- monoclinic Br2 Cl4 Rb2 Zr1(010) surface [C2/m], 14.5 Å film: rev-vdW-DF2 (remark: doubtful: it includes the strain energy of another functional's geometry) surface energy 0.15 J/m2
- trigonal Co1 Si4 [P3_121], Fe replacing Co (Fe_Co), 1 in 6: vdW-DF-cx D(E) averaged from about 0.4 eV below to about 0.4 eV above E_F 0.229 states/eV per atom
- orthorhombic Pt1 Sn1 Te1(100) surface [Pca2_1], 6.5 Å film: HSE06 ionization potential (IP) 4.50 eV
- monoclinic Al2 B3 Ga2 P7 [Cm], neutral antisite Ga on the Al sublattice (Ga_Al) (site 1 of 2), 42-atom cell, from the pure elements: WC (remark: doubtful: it includes the strain energy of another functional's geometry) E_form 0.42 eV